formula & symmetry & case & functional & remark & result \\
\hline
Mo & Im-3m & Rh on Mo's site & RPBE & the same calculation in PBEsol missed its lab check & triply degenerate eigenvalue of the elastic dipole tensor (> 0 for dilatation of the crystal) -2.2 eV \\
amorphous SiO2 with 4.1 OH per nm² & - & bis(ethylcyclopentadienyl)ruthenium adsorbed on a full inhibitor layer of 2,2,6,6-tetramethyl-3,5-heptanedione (enol) (bound by Hthd + OH* → C11H19O2* + H2O; 1.4 per nm²), 1.45 nm² cell & transition-state theory on HSE06-D3(BJ)//r²SCAN+rVV10 & not checked against measurements; one patch of a glass that a learned potential made; the reference layer relaxed to a lower form; the slab has a lower form; with estimated vibrations & Arrhenius activation energy E$_{a}$,des for desorption of the intact molecule, T = 250 °C 0.79 eV; log10 of the rate constant for non-dissociative desorption in s⁻¹ at 150 °C 8.8; log10 of the rate constant for non-dissociative desorption in s⁻¹ at 250 °C 10.6; log10 of the rate constant for non-dissociative desorption in s⁻¹ at 350 °C 11.8 \\